Computed values

| formula | space group | theory | remark | result |
|---|---|---|---|---|
| Y₅Ir₂Sb | I4/mcm | DFT-r2SCAN | - | G-modulus 24.5 GPa; E-modulus 65.7 GPa; Poisson coefficient 0.34; mass density 7.78 g cm⁻³; B 67.4 GPa; universal elastic anisotropy (A_U) 0.46 |
| C₁₄H₁₉CrNO₂S₂ | P1̄ | DFT-HSE06 | - | calculated minimum direct band gap 3.53 eV; calculated E_g (with SOC) 3.50 eV |
| K₂Dy₄Cu₄Se₉ | C2/m | r²SCAN shifted to the HSE06 gap | - | static refractive index n(0) 2.61; high-frequency relative permittivity 6.81; optical constant n at 589 nm 2.89; long-wavelength refractive-index anisotropy 0.125; refractive-index anisotropy at 589 nm 0.189; direct optical absorption onset E_onset at 1 μm⁻¹ 2.59 eV |
| Rh4IrZn5 | P4/mmm | DFT-r2SCAN | - | DOS(E_F) (with SOC) 0.57 per eV per atom; cohesive energy with SOC 3.86 eV/atom |
| Li₁₂PuN₆ | R3̄ | DFT-r2SCAN | - | m_e* in the ab plane 11 m_0; electron effective mass along c 31 m_0 |
| La₅O₄(SeO₃)₂Br₃ | C2/m | DFT-r2SCAN | - | Se-site V_zz -36.1 ×10²¹ V/m²; Se quadrupolar asymmetry parameter η_Q 0.11 |
| Ba3Pt2Zn4 | C2/m | DFT-r2SCAN | - | mean Bader atomic volume of barium 28.5 Å³; mean Bader atomic volume of platinum 30.9 Å³; mean Bader atomic volume of zinc 22.1 Å³ |
| V₅GaSn₂ | I4/mcm | DFT-r2SCAN | - | net spin moment 0.00 μB per atom |
| YRuCu | Imma | DFT-r2SCAN | - | orbital-resolved DOS at E_F for Y 4d (eV⁻¹ per Y atom) 0.47; orbital-resolved DOS at E_F for Ru 4d (eV⁻¹ per Ru atom) 0.77; orbital-resolved DOS at E_F for Cu 3d (eV⁻¹ per Cu atom) 0.12 |
| Y₂Rh₅GeB₂ | P4/mbm | DFT-r2SCAN | - | formation energy from the elements -0.84 eV/atom |
| KMgCl₃·6H₂O | C2/c | r²SCAN shifted to the HSE06 gap | - | direct optical absorption onset E_onset at 1 μm⁻¹ 6.82 eV; calculated blueshift of the absorption onset from the bandgap 0.06 eV; direct optical absorption onset E_onset at 10 μm⁻¹ 7.38 eV; absorption coefficient at 589 nm from direct transitions 0.00 per μm; ideal solar cell efficiency η (thickness L = 0.5 μm, direct absorption) 0.0 % |
| Mg₂Zr₃Pd₃ | P6₃/mcm | DFT-r2SCAN | - | ε″ (interband, 3 eV) 9.7; ε″ (interband, 5 eV) 7.5 |
| Bi₂MnScO₆ | C2/c | r²SCAN+U | - | K/G 1.57; longitudinal speed of sound 4.76 km s⁻¹; S-wave velocity V_S 2.79 km s⁻¹; mean sound velocity v_m 3.10 km s⁻¹; Θ_D 391 K; minimum lattice thermal conductivity 1.0 W/m·K |
| gamma-BaAlF₅ | - | DFT-r2SCAN | - | valence-band hole effective mass at an angle of 6° to a 6.8 m_0; hole effective mass along b 21 m_0 |
| Sr₂Mn(PO₄)(P₂O₇) | P2₁/c | r²SCAN+U | - | atomic volume 12.7 Å^3/atom |
| YRuRhGa2 | I-4m2 | DFT-r2SCAN | - | ε″ (interband, 3 eV) 9.5; ε″ (interband, 5 eV) 6.8 |
| Y2AuIn3 | Pmm2 | DFT-r2SCAN | - | volume magnetization μ_0M 0.027 T; P(E_F) -10 % |
| Li₇Ca₂CuN₄ | Imm2 | DFT-r2SCAN | - | electron effective mass along the a axis 0.19 m_0; electron effective mass along b 0.30 m_0 |
| SrCa₇Mn₆Cr₂O₂₃ | P1 | r²SCAN+U | - | electron effective mass m* 1.40 m_0 |
| YMg8Pd4 | I4/mmm | DFT-r2SCAN | - | compression modulus 74 GPa |
| BiScSe₂ | R3̄m | r²SCAN+rVV10 | metallic, and in good metals electrons carry most of the heat | K/G 3.17; longitudinal speed of sound 3.61 km s⁻¹; S-wave velocity V_S 1.70 km s⁻¹; mean sound velocity v_m 1.92 km s⁻¹; Θ_D 190 K; minimum lattice thermal conductivity 0.43 W/m·K |
| NaNdSe2 | R-3m | DFT-HSE06 | 4f levels left out | calculated minimum direct band gap 3.32 eV |
| Cs4PuO5 | I4 | r²SCAN+U | - | avg. Bader charge (Cs) 0.83 e; avg. Bader charge (Pu) 2.52 e; avg. Bader charge (O) -1.17 e |
| BaMnCl4 | I41/amd | r²SCAN+U+rVV10 | - | Mn quadrupolar coupling magnitude 20.8 MHz; frequency of the uppermost Mn NQR line 6.23 MHz; Cl-site V_zz 6.51 ×10²¹ V/m²; Cl quadrupolar asymmetry parameter η_Q 0.48; Cl quadrupolar coupling magnitude 12.9 MHz; frequency of the uppermost Cl NQR line 6.68 MHz |
| PdTl₂ | I4/mcm | DFT-r2SCAN | - | Pd-site V_zz -4.57 ×10²¹ V/m²; Pd quadrupolar asymmetry parameter η_Q 0.00; Pd quadrupolar coupling magnitude 72.9 MHz; frequency of the uppermost Pd NQR line 21.9 MHz; Tl-site V_zz -28.7 ×10²¹ V/m²; Tl quadrupolar asymmetry parameter η_Q 0.71 |
| Hf₃Pd₄Sb₄ | I4̄2m | DFT-HSE06 | - | calculated minimum direct band gap 1.30 eV; calculated E_g (with SOC) 0.77 eV; calculated E_g^dir (with SOC) 1.24 eV |
| Ca3Mg9Pd2 | Immm | DFT-r2SCAN | - | Pd-site V_zz -5.75 ×10²¹ V/m²; Pd quadrupolar asymmetry parameter η_Q 0.64; Pd quadrupolar coupling magnitude 91.7 MHz; frequency of the uppermost Pd NQR line 25.7 MHz |
| Na₂CoPdO₄ | P2/m | r²SCAN+U | - | volume magnetization μ_0M 0.14 T |
| Mg₈Pd₂Si | C2/m | DFT-r2SCAN | - | ω_p 5.11 eV; r.m.s. Fermi speed 7.78 ×10⁵ m/s; ρλ 15.3 ×10⁻¹⁶ Ω m²; smallest principal plasma frequency 4.49 eV; Drude plasma energy (maximum over directions) 5.81 eV; resistivity × MFP along the best axis 11.9 ×10⁻¹⁶ Ω m² |
| YAgS2 | Imma | DFT-r2SCAN | - | electron effective mass along c 0.25 m_0; electron effective mass along b 0.33 m_0; electron effective mass along the a axis 0.36 m_0 |
| KCuAu₂S₂ | C2/m | r²SCAN+rVV10 | - | formation energy from the elements -0.50 eV/atom |
| ZrVRu2 | Fm-3m | DFT-r2SCAN | - | Zr 4d PDOS per atom integrated over occupied states 3.0; mean energy of the filled zirconium 4d states measured from the Fermi level -3.24 eV; V 3d PDOS per atom integrated over occupied states 3.7; mean energy of the filled vanadium 3d states measured from the Fermi level -2.30 eV; Ru 4d PDOS per atom integrated over occupied states 7.4; mean energy of the filled ruthenium 4d states measured from the Fermi level -2.97 eV |